## W_Ni substitutional defect at the Σ9 (221)[1-10] symmetric tilt GB in NiAl (CsCl type), Ni substitutional site, 2.7 Å off the boundary plane, 1 solute/0.74 nm²
r2SCAN results
remark: not checked against measurements
segregation energy from substitutional solution in the NiAl bulk (negative when the solute is bound): 0.18 eV